Formula; Symmetry; System; Method; Calculated band gap [eV]
Ca3TaF11; P-1; -; DFT-HSE06; 7.1
NiLi2O3; Fddd; -; r2SCAN+U; 1.7
Rb2BrClF8; Immm; -; DFT-HSE06; 5.1
calcite-type GaBO3; R-3c; start: r²SCAN; GW (G₀W₀@r2SCAN); 7.3
In4S3Cl3; P-31m; -; an optimally tuned hybrid with spin-orbit coupling; 3.2
Zr11Hf24Bi2Ge11O96; P1; -; DFT-HSE06; 2.5
TaN2H; R3m; -; DFT-HSE06; 2.9
HfPb2O4; P42/mbc; -; an optimally tuned hybrid with spin-orbit coupling; 3.6
Be4Si3C5; I-4m2; -; HSE06 with spin-orbit coupling; 1.7
Ta2Zn2LiF15; P3c1; -; DFT-HSE06; 7.4
Sn2Sc2Mg2O9; Pbcn; -; DFT-HSE06; 5.5
W3HfCl10; Pnnm; -; DFT-HSE06; 3.8